Calculated properties

compound, symmetry, theory, average volume per atom [Å³/atom]
CaInMg, Pnma, r2SCAN, 27.5